DFT results

| formula | space group | case | theory | remark | result |
|---|---|---|---|---|---|
| Mg2FeH6 | Fm-3m | - | DFT (r2SCAN) | - | shear modulus 67 GPa; Young's modulus 159 GPa |
| BeB6C | C2/m | - | DFT (r2SCAN) | - | volume 7.0 Å³/atom |
| Be$_3$SiAs$_2$Te$_2$ | P$\bar{4}$m2 | start: r²SCAN | G₀W₀@r²SCAN | - | least direct gap by G0W0 from r2SCAN 1.90 eV; excess of the least direct gap over the band gap by G0W0 from r2SCAN 0.02 eV |
| CdZnSi$_2$As$_4$ | I$\bar{4}$2m | - | hybrid DFT (HSE06) | - | calculated least direct gap 0.56 eV; calculated band gap with spin-orbit coupling 0.46 eV |
| CsNiO2 | C2/m | - | r²SCAN+U | the magnetic order is undecided | largest atomic moment 0.82 μB; magnetisation 0.13 T; lead of parallel spins over the best other order 0.0 meV per magnetic atom |
| Co$_3$Si$_2$P$_4$ | P2$_1$/c | - | DFT (r2SCAN) | - | density 5.11 g/cm³; energy above competing phases 101 meV/atom; cohesive energy 4.51 eV/atom; states at Fermi level 0.14 per eV per atom |
| NiAs-type CrTe | - | - | DFT-PBEsol | - | phonon-limited resistivity at 300 K along the best direction 23.60 μΩ cm; mean spin polarisation of a current that phonons alone scatter 6 %; size of the mean spin polarisation of a current that phonons alone scatter 6 %; largest spin polarisation along any direction of a current that phonons alone scatter 12 % |
| LiScO$_2$(001) surface | I4$_1$/amd | - | DFT (r2SCAN) | - | ionization potential 5.02 eV |
| Lu$_4$HfMo$_3$O$_{14}$ | R$\bar{3}$ | - | r²SCAN+U | - | volume 12.2 Å³/atom |
| MgBe4Te4S | R3m | - | r²SCAN+rVV10 | - | volume 22.5 Å³/atom |
| Nb3BN | R-3 | - | DFT (r2SCAN) | - | shear modulus 113 GPa; Young's modulus 294 GPa |
| MoB(001) surface | Pnma | - | DFT (r2SCAN) | - | work function 4.05 eV |
| Sc$_4$CN$_3$ | Pm$\bar{3}$m | - | DFT (r2SCAN) | - | density 4.14 g/cm³; energy above competing phases 114 meV/atom; cohesive energy 6.43 eV/atom; states at Fermi level 0.23 per eV per atom |
| ThRuAsO | P4/nmm | - | linear response in r²SCAN | - | electron-phonon coupling λ 0.92 |
| CsSi$_8$H | P2$_1$/m | - | hybrid DFT (HSE06) | - | calculated least direct gap 1.25 eV |
| W$_3$RuP$_4$ | Pm | - | DFT (r2SCAN) | - | calculated band gap 0.00 eV |